* tetragonal Mg2Ni2AgZn5 in P4/mbm, #127: DFT-r2SCAN ΔH_f -0.15 eV atom⁻¹
* tetragonal CrNi12Ge3 in P4/mmm, #123: DFT-r2SCAN ΔH_f -0.17 eV atom⁻¹
* monoclinic AlTi3S6 in C2/c, #15: DFT-r2SCAN ΔH_f -1.48 eV atom⁻¹
* Tl6SI2Cl2 in C2/m: r2SCAN+rVV10 ΔH_f -0.77 eV atom⁻¹
* monoclinic K2LiNp2S6 in C2/m, #12: r2SCAN+rVV10 ΔH_f -1.62 eV atom⁻¹
* BaY2Ge3O10 in P21/m: DFT-r2SCAN ΔH_f -2.75 eV atom⁻¹
* monoclinic LaRuSn2 in P21/m, #11: DFT-r2SCAN ΔH_f -0.57 eV atom⁻¹
* rhombohedral Sb4Te3 in R-3m, #166: r2SCAN+rVV10 ΔH_f -0.09 eV atom⁻¹